At the GGA-PBEsol level, Mn6SnZn (Pm) (under 2 GPa pressure) shows a longest center-to-vertex distance in the Zn coordination polyhedron of 2.708 Å and a relative change in volume ΔV/V_0 of -1.439 %.
According to r²SCAN, Cd4MgTe7Zn2 (Imm2) (uniaxial [100] strain of +2%) has a longest center-to-vertex distance in the Zn coordination polyhedron of 2.701 Å and a mean strain normal to the load axis of -0.634 %.
At the HSE level, P14SnZn (Pnma) (uniaxial [010] strain of +3%) shows a longest center-to-vertex distance in the Zn coordination polyhedron of 2.507 Å and a mean strain normal to the load axis of -0.845 %.
At the r²SCAN level, Cu3AuAg2Zn8 (Pm) (remark: doubtful: the cell's symmetry or starting geometry may have kept it from a lower structure) shows a longest center-to-vertex distance in the Zn coordination polyhedron of 3.098 Å.
According to r²SCAN, LaSi2Zn (P21/m) (uniaxial [100] strain of +0.75%) has a longest center-to-vertex distance in the Zn coordination polyhedron of 2.541 Å and a mean strain normal to the load axis of -0.194 %.
At the r²SCAN level, LaYAg3Zn (Cm) (-1% biaxial strain in the (100) plane) shows a longest center-to-vertex distance in the Zn coordination polyhedron of 2.810 Å and a strain component in the direction normal to (100) of 1.168 %.
At the r²SCAN level, Rh3Zn (Imm2) shows a longest center-to-vertex distance in the Zn coordination polyhedron of 2.725 Å.
At the HSE level, Ge3O12SiZn4 (Cm) ((010) in-plane biaxial strain of +2%) shows a longest center-to-vertex distance in the Zn coordination polyhedron of 1.981 Å and a strain component in the direction normal to (010) of -0.188 %.
According to HSE, Cu2ZnSiS4 (Pmn21) (-0.75% uniaxial strain along [001]) has a longest center-to-vertex distance in the Zn coordination polyhedron of 2.381 Å.
According to r²SCAN, LaPdZn (Pnma) (uniaxial [001] strain of +2%) has a longest center-to-vertex distance in the Zn coordination polyhedron of 2.822 Å and a mean strain normal to the load axis of -0.782 %.
At the r2SCAN+rVV10 level, Cl6MgZn2 (C2/m) ((001) in-plane biaxial strain of -0.75%) shows a longest center-to-vertex distance in the Zn coordination polyhedron of 2.463 Å and a strain component in the direction normal to (001) of 0.839 %.
According to r²SCAN, Cd2Mg3O8Zn3 (Cm) (under 3 GPa pressure) has a longest center-to-vertex distance in the Zn coordination polyhedron of 1.999 Å and a relative change in volume ΔV/V_0 of -2.232 %.